Calculated properties

| Formula | Case | Theory | Remark | ¹⁷O C_Q [MHz] |
|---|---|---|---|---|
| amorphous InGaZnO4 with a low mass density of 5.24 g cm⁻³ | O atom (bonded to 2 Ga and 1 Zn at 1.81 to 1.93 Å), quenched sample no. 2, free of defects | HSE06 on r2SCAN geometries | such values missed their lab check; a learned potential made the glass | 5.51 |